DD-PBE0 on HSE06 geometries run on monoclinic hafnium(IV) oxide in P21/c, no. 14, Nb–Sn defect pair (Nb_Hf–Sn_Hf), charge -2, spin 1/2, about C1 symmetry, nucleus: Hf with 7 O at 2.05 to 2.23 Å, 3.39 Å from the atom with the most spin (remark: hardly checked against measurements for such a metal; the isotropic part lacks core polarization) finished: ¹⁷⁷Hf Fermi contact hyperfine interaction = 15.9 MHz, ¹⁷⁷Hf dipolar HFC A_dip (A∥ = A_iso + 2A_dip) = 0.34 MHz